DFT results

According to PBE, Cr3Mo (No. 225) (remark: doubtful: it includes the strain energy of another functional's geometry) has an alloy formation energy referenced to the Im-3m phases of chromium and molybdenum of 56.98 meV per atom.